First-principles data

With DFT-PBEsol, we obtain for a (110) film of CdSnSb2 (about 14 Å thick, with As for the outermost Sb) an average nearest-neighbor distance of 2.735 Å, a distance between the outermost atomic planes of 12.00 Å and a nearest-neighbor distance between a substituted site and the rest of the film of 2.553 Å. With DFT-PBEsol, we obtain for the (1 1 0) CeCu2In surface in Fm-3m (9.4 Å slab) an average nearest-neighbor distance of 2.781 Å, a slab thickness between the outermost nuclei of 7.362 Å and a minimum nearest-neighbour distance of 2.759 Å. With DFT-PBEsol, we obtain for the (11-20) FeIr2Pd surface in R-3m (4.0 Å slab) an average nearest-neighbor distance of 2.504 Å, a slab thickness between the outermost nuclei of 2.773 Å and a minimum nearest-neighbour distance of 2.320 Å. Calculations on the (0 1 0) Hf6C5O surface in C2/m (9.8 Å slab) with DFT (r2SCAN) yield an average nearest-neighbor distance of 2.191 Å, a slab thickness between the outermost nuclei of 8.025 Å and a minimum nearest-neighbour distance of 2.153 Å. Calculations on a film with its surfaces parallel to the (10-10) planes of Ti3Nb3GeSi2 (about 12 Å thick, orientation given in the ordered crystal's axes, with tin in place of the outermost silicon) with DFT-PBEsol yield an average nearest-neighbor distance of 2.581 Å, a distance between the outermost atomic planes of 10.61 Å and a nearest-neighbor distance between a substituted site and the rest of the film of 2.671 Å. With hybrid DFT (HSE06), we obtain for the (0 1 0) Sr3As2 surface in Immm (11.9 Å slab) an average nearest-neighbor distance of 3.058 Å, a slab thickness between the outermost nuclei of 9.432 Å and a minimum nearest-neighbour distance of 2.962 Å. With DFT (r2SCAN), we obtain for the (11-20) surface of Ba2IrNiZn6 in R-3m (6.6 Å film) an average nearest-neighbor distance of 2.561 Å, a slab thickness between the outermost nuclei of 5.460 Å and a minimum nearest-neighbour distance of 2.384 Å. Calculations on the (10-11) surface of Co3Ni2 in R-3m (8.5 Å film) with DFT (r2SCAN) yield an average nearest-neighbor distance of 2.400 Å, a slab thickness between the outermost nuclei of 7.850 Å and a minimum nearest-neighbour distance of 2.371 Å. Calculations on a sheet of CrSb3S8 in R-3m (2 layers) with r2SCAN+rVV10 yield an average nearest-neighbor distance of 2.478 Å, a distance between the outermost atomic planes of 9.026 Å and a mean interlayer spacing ⟨d⟩ of 5.902 Å. Calculations on the (10-10) Ta2Ni3Zn surface in P63/mmc (12.6 Å slab) with DFT (r2SCAN) yield an average nearest-neighbor distance of 2.468 Å, a slab thickness between the outermost nuclei of 11.26 Å and a minimum nearest-neighbour distance of 2.279 Å. With DFT (r2SCAN), we obtain for the (1 1 0) Ti2MoCu surface in Fm-3m (4.3 Å slab) an average nearest-neighbor distance of 2.506 Å, a slab thickness between the outermost nuclei of 2.019 Å and a minimum nearest-neighbour distance of 2.489 Å. With DFT (r2SCAN), we obtain for the (311) surface of L12 TaIr3 in Pm-3m (4.7 Å film) an average nearest-neighbor distance of 2.585 Å, a slab thickness between the outermost nuclei of 3.426 Å and a minimum nearest-neighbour distance of 2.566 Å. With DFT (r2SCAN), we obtain for the (1 0 1) Ti5Rh4Pd surface in P4/mmm (11.5 Å slab) an average nearest-neighbor distance of 2.562 Å, a slab thickness between the outermost nuclei of 10.38 Å and a minimum nearest-neighbour distance of 2.465 Å. Calculations on the (110) surface of Zr2RuPd in P4/mmm (6.8 Å film) with DFT (r2SCAN) yield an average nearest-neighbor distance of 2.747 Å, a slab thickness between the outermost nuclei of 4.711 Å and a minimum nearest-neighbour distance of 2.651 Å. With DFT (r2SCAN), we obtain for the (1 1 0) La2AuGe surface in Fm-3m (10.5 Å slab) an average nearest-neighbor distance of 3.125 Å, a slab thickness between the outermost nuclei of 8.040 Å and a minimum nearest-neighbour distance of 3.046 Å. With DFT (r2SCAN), we obtain for the (0 1 0) Sr2NiGe2 surface in C2/m (4.3 Å slab) an average nearest-neighbor distance of 2.569 Å, a slab thickness between the outermost nuclei of 4.786 Å and a minimum nearest-neighbour distance of 2.333 Å. Calculations on the (1 0 1) Hf2TaGe2 surface in P4/mbm (9.8 Å slab) with DFT (r2SCAN) yield an average nearest-neighbor distance of 2.633 Å, a slab thickness between the outermost nuclei of 9.166 Å and a minimum nearest-neighbour distance of 2.521 Å. Calculations on the (1 1 0) Mg8Pt2Bi3 surface in Cmmm (15.3 Å slab) with DFT-PBEsol yield an average nearest-neighbor distance of 2.755 Å, a slab thickness between the outermost nuclei of 13.66 Å and a minimum nearest-neighbour distance of 2.588 Å. With hybrid DFT (HSE06), we obtain for the (11-20) Rb2K2BeAs2 surface in R-3m (8.5 Å slab) an average nearest-neighbor distance of 2.773 Å, a slab thickness between the outermost nuclei of 6.153 Å and a minimum nearest-neighbour distance of 2.078 Å. With hybrid DFT (HSE06), we obtain for the (010) surface of CdGePAs in Cc (16.5 Å film) an average nearest-neighbor distance of 2.414 Å, a slab thickness between the outermost nuclei of 15.53 Å and a minimum nearest-neighbour distance of 2.303 Å. With hybrid DFT (HSE06), we obtain for the (1 0 0) Cs2SnBrI3 surface in Immm (14.4 Å slab) an average nearest-neighbor distance of 3.261 Å, a slab thickness between the outermost nuclei of 11.81 Å and a minimum nearest-neighbour distance of 2.766 Å. With DFT-PBEsol, we obtain for a film with its surfaces parallel to the (110) planes of Sr4Mg3Zn2 (about 8 Å thick, orientation given in the ordered crystal's axes, with indium in place of the outermost zinc) an average nearest-neighbor distance of 3.080 Å, a distance between the outermost atomic planes of 7.883 Å and a nearest-neighbor distance between a substituted site and the rest of the film of 2.906 Å. With hybrid DFT (HSE06), we obtain for the (0 1 0) Mg2CdSe3 surface in Cc (19.0 Å slab) an average nearest-neighbor distance of 2.565 Å, a slab thickness between the outermost nuclei of 17.27 Å and a minimum nearest-neighbour distance of 2.498 Å. With hybrid DFT (HSE06), we obtain for the (100) surface of Ag2GeS3 in Imm2 (5.7 Å film) an average nearest-neighbor distance of 2.277 Å, a slab thickness between the outermost nuclei of 4.514 Å and a minimum nearest-neighbour distance of 2.107 Å.